Crystal; Symmetry; Method; Shear modulus μ [GPa]; Tensile modulus [GPa]
B20 MnSi; P2₁3, no. 198; r2SCAN+rVV10; 109; 275
defect chalcopyrite Ga₂CdSe₄; I4̄, no. 82; r2SCAN+rVV10; 21; 55
SrPtSn; Pnma; r2SCAN+rVV10; 33; 86
AlLi₃H₆; R3̄, no. 148; r2SCAN+rVV10; 26; 64
Mg₄GeSi; R3̄m, no. 166; r2SCAN+rVV10; 51; 118
Al₂Ag₂Te₃Se; C2, no. 5; r2SCAN+rVV10; 17; 46
NaSiS₂; P2/m, no. 10; r2SCAN+rVV10; 20; 50
AlPd₆V; P4/mmm, no. 123; DFT (PBEsol); 89; 233
Sc₄GeTe₃; Cmmm, no. 65; DFT (PBEsol); 42; 105
ScLuN₂; R3̄m, no. 166; r2SCAN meta-GGA; 158; 375
CuMg₂Ca₂P₃; P6₃/mmc, no. 194; r2SCAN+rVV10; 50; 122
double perovskite OsYSr₂O₆; -; r2SCAN meta-GGA; 73; 189
YNiAg; Cmcm; r2SCAN meta-GGA; 33; 88
InSm₂Te; Cmcm, no. 63; r2SCAN meta-GGA; 34; 86
Hf₅N₂; C2/c, no. 15; r2SCAN meta-GGA; 88; 226
Ti2NbSn; Fm-3m; DFT (PBEsol); 43; 118
Al₈SbAs₇; F4̄3m, no. 216; r2SCAN meta-GGA; 43; 107
HgFe₂Sc₆; Immm, no. 71; r2SCAN meta-GGA; 33; 86
AlZn₂CuTe₄; I4̄2m, no. 121; r2SCAN+rVV10; 26; 68
Ni₄Li₃SbO₈; C2/m, no. 12; r2SCAN+U; 80; 202
Hf2TiO6; P42/mnm; r2SCAN+rVV10; 111; 288
P2-CoNaO₂; -; r2SCAN+U; 97; 243
ZnCdHg₂S₄; I4̄, no. 82; r2SCAN+rVV10; 18; 50
Sc₂CI₂; R3̄m, no. 166; r2SCAN+D4; 22; 57
Mo₆ScNa₉O₂₄; R3̄, no. 148; r2SCAN meta-GGA; 16; 41
NbTiBiO₆; P1, no. 1; r2SCAN meta-GGA; 60; 154
LTT CoLa₂O₄; -; r2SCAN meta-GGA; 35; 97
Cu₃YTe₃; R3̄, no. 148; r2SCAN meta-GGA; 15; 42
Hf3GeN; Cmcm; r2SCAN meta-GGA; 102; 259
Nb₅Sb₄; I4/m, no. 87; r2SCAN+rVV10; 55; 141
Zn₄B₆O₁₃; I4̄3m, no. 217; r2SCAN meta-GGA; 95; 247
Al₃Nb₁₂Ta; Pmmm, no. 47; r2SCAN meta-GGA; 59; 158